First-principles data

Formula; System; Functional; Remark; Thermochemical reaction threshold ΔE(0 K) [eV]
gas-phase dissociative electron attachment e⁻ + nBuNH2 → nBu + NH2⁻; parent molecule: butylamine; PBE0-D3(BJ)//ωB97X-D3(BJ); not checked against measurements; 2.96
gas-phase dissociative ionization e⁻ + GeCl2(SMe2) → GeCl2 + Me2S⁺ + 2 e⁻; -; ωB97M-V//ωB97X-D3(BJ); not checked against measurements; 9.35
the gas-phase dissociative electron attachment e⁻ + AlCl(NEtMe) → AlCl + NEtMe⁻; -; r2SCAN-D4//ωB97X-D3(BJ); not checked against measurements; 1.50
the gas-phase ion-pair formation e⁻ + Ta(NH2)4 → Ta(NH2)3⁺ + NH2⁻ + e⁻; -; ωB97M-V//ωB97X-D3(BJ); not checked against measurements; 8.94
gas-phase dissociative electron attachment e⁻ + Sr(C5Me5)2 → Sr(C5Me5) + C5Me5⁻; -; B2GP-PLYP-D3(BJ)//ωB97X-D3(BJ); not checked against measurements; 2.24
RuO2I⁻ + I dissociation channel of electron attachment to an isolated RuO2I2 molecule; -; PBE0-D3(BJ)//ωB97X-D3(BJ); not checked against measurements; -1.71
gas-phase ion-pair formation e⁻ + Hf(OMe)4(CO) → Hf(OMe)4⁻ + CO⁺ + e⁻; -; r2SCAN-D4//ωB97X-D3(BJ); not checked against measurements; 14.56
gas-phase dissociative ionization e⁻ + ZrCl3(OSiMe3) → ZrCl3⁺ + OSiMe3 + 2 e⁻; -; B2GP-PLYP-D3(BJ)//ωB97X-D3(BJ); not checked against measurements; 13.80
the gas-phase ion-pair formation e⁻ + TaF4(NCO) → TaF3(NCO)⁺ + F⁻ + e⁻; -; B2GP-PLYP-D3(BJ)//ωB97X-D3(BJ); not checked against measurements; 9.71
electron-impact cracking of Mg(SiH3)Cl gas to Mg(SiH3)⁺ + Cl + 2e⁻; -; ωB97M-V//ωB97X-D3(BJ); not checked against measurements; 11.27
dissociative electron ionisation of an isolated MoO molecule into Mo⁺, neutral O and 2 outgoing electrons; -; r2SCAN-D4//ωB97X-D3(BJ); not checked against measurements; 12.81
the gas-phase dissociative ionization e⁻ + Rh(EtCp)(C2H4) → Rh(EtCp)⁺ + C2H4 + 2 e⁻; -; ωB97M-V//ωB97X-D3(BJ); not checked against measurements; 8.04
the gas-phase dissociative electron attachment e⁻ + toluene → C7H7 (SMILES Cc1[c]cccc1) + H⁻; -; B2GP-PLYP-D3(BJ)//ωB97X-D3(BJ); not checked against measurements; 4.26
gas-phase dissociative ionization e⁻ + Sn(OEt) → Sn + OEt⁺ (rearranged) + 2 e⁻; -; PBE0-D3(BJ)//ωB97X-D3(BJ); "not checked against measurements; an atom's spin-orbit lowering may be too small"; 9.39
the gas-phase ion-pair formation e⁻ + SiF2(OH) → SiF2⁺ + OH⁻ + e⁻; -; ωB97M-V//ωB97X-D3(BJ); not checked against measurements; 12.28
gas-phase dissociative ionization e⁻ + ZrCp(OH) → Zr(OH)⁺ + Cp + 2 e⁻; -; CCSD(T)//ωB97X-D3(BJ); not checked against measurements; 10.89